Calculated properties

| formula | space group | case | functional | remark | result |
|---|---|---|---|---|---|
| Ba4PI5 | #2 | substitutional Se impurity at the I site (Se_I) (site 3 of 3), 1 of 15 replaced | r2SCAN+D3(BJ) | - | net spin magnetization integrated over the cell 1 μ_B; largest local spin magnetic moment μ_spin 0.705 μ_B |
| NpIrSn | #189 | - | PBEsol | - | DOS within ~0.2 eV of EF 2.326 states/eV per atom; spin polarisation of the electronic states near the Fermi level 84.99 %; largest local spin magnetic moment μ_spin 3.249 μ_B |
| Zr2TiGeO8 | #3 | substitutional Si impurity at the Ge site (Si_Ge), 1 of 4 replaced | HSE06 | - | theoretical largest energy gap near the Fermi level 4.532 eV; theoretical ε(lowest unoccupied) − ε(highest occupied) 4.532 eV |
| Cr2Ti3Hf2N7 | R3m | - | r²SCAN | doubtful: it includes the strain energy of another functional's geometry | enthalpy of formation -1.61 eV atom⁻¹ |